Calculated properties

[r²SCAN ΔSCF on r²SCAN+rVV10 geometries] uncovered (110) face of molybdenum, O atom (bonded to C, and to 2 Mo of the surface) of intact adsorbed MeCHO, 0.89 nm⁻² coverage: binding energy Eb of the oxygen 1s level with respect to the Fermi energy after calibration to one experimental line = 531.20 eV